First-principles data

According to r2SCAN meta-GGA, the point defect Co_i in Si (total spin moment of 2 μB in the +1 charge state and 1 μB in the 0 charge state) (remark: the spin is unsure; such values missed their lab check) has a FWHM at 0 K of the luminescence from electron capture by a centre of charge +1 of 0.08 eV and an emission bandwidth at 0 K for hole capture by a center of charge 0 of 0.08 eV.

At the r2SCAN meta-GGA level, the point defect Be_C in 4H-SiC in P63mc, #186 (at a cubic (k) C lattice site, total spin moment 3 μB in the +1 charge state and 2 μB in the 0 charge state) (remark: one charge is never the lowest (negative U); the same atoms are lower as another defect; the spin is unsure; such values missed their lab check) shows a FWHM at 0 K of the luminescence from electron capture by a centre of charge +1 of 0.38 eV.

According to r2SCAN meta-GGA, Re on Hf's site in monoclinic HfO2 in P21/c (net spin 2 μB at charge -1 and 3 μB at charge -2) (remark: a lower electronic state was found; one charge is never the lowest (negative U); the spin is unsure; one vibration describes it poorly; the host also self-traps holes; such values missed their lab check) has an emission bandwidth at 0 K for hole capture by a center of charge -2 of 0.42 eV.

At the HSE06 hybrid DFT level, the point defect N_i in beta-Si3N4 in P63/m, #176 (net spin moment: 1 μB for charge -2, 0 μB for charge -3, metastable defect configuration for charge -3) (remark: one charge is never the lowest (negative U); such values missed their lab check) shows an emission bandwidth at 0 K for hole capture by a center of charge -3 of 0.68 eV.

According to HISS, the point defect Rh_Ga in GaN (total spin moment of 1 μB in the +1 charge state and 2 μB in the 0 charge state) (remark: such values missed their lab check) has a FWHM at 0 K of the luminescence from electron capture by a centre of charge +1 of 0.50 eV and an emission bandwidth at 0 K for hole capture by a center of charge 0 of 0.43 eV.

At the DD-r²SCAN level, the point defect Nb_Si in alpha-quartz SiO2 in P3221, #154 (total spin moment of 0 μB in the +1 charge state and 1 μB in the 0 charge state) (remark: such values missed their lab check) shows an emission bandwidth at 0 K for hole capture by a center of charge 0 of 0.67 eV.

At the HISS level, the point defect As_O in beta-Ga2O3 in C2/m, #12 (O site with Ga coordination number 3 and average bond distance 1.91 Å, supercell moment 0 μB for charge +1, 1 μB for charge 0, metastable atomic arrangement for charge +1) (remark: a lower electronic state was found; one charge is never the lowest (negative U); one vibration describes it poorly; the host also self-traps holes; such values missed their lab check) shows an emission bandwidth at 0 K for hole capture by a center of charge 0 of 0.40 eV.